First-principles data

Heusler Ru₂MnSi, transition: Néel
functional: PBE linear response, mean field
T_N^MFA (linear response): 415 K

alpha-manganese monoselenide, transition: Néel
functional: r2SCAN linear response, mean field
T_N^MFA (linear response): 197 K